First-principles data

Crystal  Symmetry  System  Method  Remark  Surface energy [J m-2]
AgAuCa4N2(010) surface  No. 38  t_film = 8.8 Å  MS-PBEl  doubtful: it includes the strain energy of another functional's geometry  1.07
Ca2PN3(001) surface  No. 64  t_film = 16.8 Å  HISS  doubtful: it includes the strain energy of another functional's geometry  1.27
Pd4SrSi2(001) surface  No. 136  t_film = 3.8 Å  HSE12s  doubtful: it includes the strain energy of another functional's geometry  1.23
Al3InP2As2(010) surface  No. 8  t_film = 8.0 Å  PBEsol  -  0.80
IrRuO4(110) surface  No. 109  t_film = 4.5 Å  optB86b-vdW  doubtful: it includes the strain energy of another functional's geometry  2.09
rock salt NpAs(001) surface  -  t_film = 8.6 Å  PET-OMat-S (machine-learned potential)  -  0.78
Ta3MoSi2  Fmm2  (110) surface, 4.3 Å film  LDA  doubtful: it includes the strain energy of another functional's geometry  2.65
RhLaBN(001) surface  No. 129  t_film = 22.4 Å  MS0  doubtful: it includes the strain energy of another functional's geometry  0.93